compound & case & method & remark & result \\
\hline
first transition state in the aqueous cleavage of the In-As bond of InCl2(H2O)-AsH2 (a cluster model of InAs) by acid hydrolysis with H3O⁺ & 3 further explicit waters, etchant at 1 mol/L, hydrolysis; at this point: H transfer & ωB97M-V/SMD//B3LYP-D4 & - & In-As WBO (bond to leaving group) 0.79; intrinsic atomic orbital partial charge on the central indium atom 1.15 e; IAO atomic charge on the departing As atom 0.14 e \\
the second transition state in the aqueous cleavage of the In-As bond of InCl2(H2O)-AsH2 (a cluster model of InAs) by H3PO4 & 3 further explicit waters, etchant at 1 mol/L, a path on which the metal first binds the new group; at this point: H transfer & ωB97M-V/SMD//B3LYP-D4 & - & In-As WBO (bond to leaving group) 0.79; intrinsic atomic orbital partial charge on the central indium atom 1.13 e; IAO atomic charge on the departing As atom 0.17 e \\
Int2 (In(OH)$_{2}$(H$_{2}$O)-AsH$_{2}$ + HBr, In–As cleavage, InAs cluster model, aq.) & 3 further explicit waters, etchant at 1 mol/L, its parts already together, a path on which the metal first binds the new group; at this point: with the bond whole and a new group other than water on the metal & ωB97M-V/SMD//B3LYP-D4 & - & In-As WBO (bond to leaving group) 0.61; intrinsic atomic orbital partial charge on the central indium atom 1.28 e; IAO atomic charge on the departing As atom 0.34 e; WBI(In–Br, new bond) 0.66 \\
first transition state in the aqueous oxidation of the In-As bond of InCl2(H2O)-AsH2 (a cluster model of InAs) by H2O2 & 3 further explicit waters, etchant at 1 mol/L, multistep oxidation; at this point: As-O forms, O-O breaks and 3 H transfers & ωB97M-V/SMD//B3LYP-D4 & probably too high, as this functional overestimates saddles with a long O-O bond & In-As WBO (bond to leaving group) 0.87; intrinsic atomic orbital partial charge on the central indium atom 1.07 e; IAO atomic charge on the departing As atom 0.05 e \\
second intermediate in the aqueous oxidation of the In-As bond of In(OH)2(H2O)-AsH2 (a cluster model of InAs) by H2O2 with H3O⁺ & 3 further explicit waters, etchant at 1 mol/L, its parts already together, multistep oxidation; at this point: with the bond whole and no new group other than water on the metal after the oxidant has split & ωB97M-V/SMD//B3LYP-D4 & - & In-As WBO (bond to leaving group) 0.60; intrinsic atomic orbital partial charge on the central indium atom 1.45 e; IAO atomic charge on the departing As atom 0.79 e \\
first reaction intermediate formed when HF breaks the In-As bond of In(OH)$_{2}$(H$_{2}$O)-AsH$_{2}$ (a model cluster for InAs) in water & 3 further explicit waters, etchant at 1 mol/L, a path on which the metal first binds the new group; at this point: with the bond whole and a new group other than water on the metal & ωB97M-V/SMD//B3LYP-D4 & - & In-As WBO (bond to leaving group) 0.95; intrinsic atomic orbital partial charge on the central indium atom 1.29 e; IAO atomic charge on the departing As atom -0.16 e; WBI(In–F, new bond) 0.18 \\
first transition state encountered when liquid water cleaves the In-As bond of InCl$_{2}$(H$_{2}$O)-AsH$_{2}$ (a cluster representing InAs) & 3 further explicit waters, in pure water, hydrolysis; at this point: H transfer & ωB97M-V/SMD//B3LYP-D4 & - & In-As WBO (bond to leaving group) 0.76; intrinsic atomic orbital partial charge on the central indium atom 1.14 e; IAO atomic charge on the departing As atom 0.14 e \\
InAs model cluster InCl$_{2}$(H$_{2}$O)-AsH$_{2}$ at the first transition state of its indium–arsenic bond cleavage by HF in aqueous medium & 3 further explicit waters, etchant at 1 mol/L, a path on which the metal first binds the new group; at this point: In-F forms and H transfer & ωB97M-V/SMD//B3LYP-D4 & - & In-As WBO (bond to leaving group) 0.96; intrinsic atomic orbital partial charge on the central indium atom 1.04 e; IAO atomic charge on the departing As atom -0.12 e; Wiberg bond order of the In–F bond being formed 0.15 \\
second saddle point along the reaction path for In–As bond rupture by H$_{2}$SO$_{4}$ in water-solvated In(OH)$_{2}$(H$_{2}$O)-AsH$_{2}$ (cluster model for InAs) & 3 further explicit waters, etchant at 1 mol/L, its parts already together, a path on which the metal first binds the new group; at this point: 2 H transfers & ωB97M-V/SMD//B3LYP-D4 & - & In-As WBO (bond to leaving group) 0.80; intrinsic atomic orbital partial charge on the central indium atom 1.38 e; IAO atomic charge on the departing As atom 0.11 e \\
second saddle point along the reaction path for In–As bond rupture by HCl in water-solvated In(OH)$_{2}$(H$_{2}$O)-AsH$_{2}$ (cluster model for InAs) & 3 further explicit waters, etchant at 1 mol/L, its parts already together, a path on which the metal first binds the new group; at this point: H transfer & ωB97M-V/SMD//B3LYP-D4 & - & In-As WBO (bond to leaving group) 0.74; intrinsic atomic orbital partial charge on the central indium atom 1.28 e; IAO atomic charge on the departing As atom 0.09 e \\
the intermediate in the aqueous oxidation of the In-As bond of In(OH)2(H2O)-AsH2 (a cluster model of InAs) by Cl2 & 3 further explicit waters, etchant at 1 mol/L, multistep oxidation; at this point: with the bond whole and a new group other than water on the metal after the oxidant has split & ωB97M-V/SMD//B3LYP-D4 & - & In-As WBO (bond to leaving group) 0.27; intrinsic atomic orbital partial charge on the central indium atom 1.40 e; IAO atomic charge on the departing As atom 0.52 e; WBI(In–Cl, new bond) 0.73 \\
Int2 (In(OH)$_{2}$(H$_{2}$O)-AsH$_{2}$ + H$_{2}$SO$_{4}$, In–As cleavage, InAs cluster model, aq.) & 3 further explicit waters, etchant at 1 mol/L, its parts already together, a path on which the metal first binds the new group; at this point: with the bond whole and a new group other than water on the metal & ωB97M-V/SMD//B3LYP-D4 & - & In-As WBO (bond to leaving group) 0.57; intrinsic atomic orbital partial charge on the central indium atom 1.43 e; IAO atomic charge on the departing As atom 0.32 e \\
InAs model cluster InCl$_{2}$(H$_{2}$O)-AsH$_{2}$ at the first transition state of its indium–arsenic bond cleavage by H$_{3}$PO$_{4}$ in aqueous medium & 3 further explicit waters, etchant at 1 mol/L, a path on which the metal first binds the new group; at this point: In-O forms & ωB97M-V/SMD//B3LYP-D4 & - & In-As WBO (bond to leaving group) 0.96; intrinsic atomic orbital partial charge on the central indium atom 1.01 e; IAO atomic charge on the departing As atom -0.10 e; Wiberg bond order of the In–O bond being formed 0.13 \\
second transition state in the aqueous oxidation of the In-As bond of In(OH)2(H2O)-AsH2 (a cluster model of InAs) by HO2⁻ & 3 further explicit waters, etchant at 1 mol/L, multistep oxidation; at this point: In-As breaks & ωB97M-V/SMD//B3LYP-D4 & - & In-As WBO (bond to leaving group) 0.32; intrinsic atomic orbital partial charge on the central indium atom 1.47 e; IAO atomic charge on the departing As atom 0.68 e \\
InCl$_{2}$(H$_{2}$O)–AsH$_{2}$ in aqueous solution & initial state, bond at the dash not yet attacked & ωB97M-V/SMD//B3LYP-D4 & - & In-As WBO (bond to leaving group) 0.97; intrinsic atomic orbital partial charge on the central indium atom 1.06 e; IAO atomic charge on the departing As atom -0.10 e; ε$_{HOMO}$ -9.009 eV; E$_{LUMO}$ (possibly a diffuse state) 0.092 eV \\
third transition state in the aqueous cleavage of the In-As bond of In(OH)2(H2O)-AsH2 (a cluster model of InAs) by acetic acid & 3 further explicit waters, etchant at 1 mol/L, a path on which the metal first binds the new group; at this point: In-O breaks & ωB97M-V/SMD//B3LYP-D4 & - & In-As WBO (bond to leaving group) 0.55; intrinsic atomic orbital partial charge on the central indium atom 1.46 e; IAO atomic charge on the departing As atom 0.31 e \\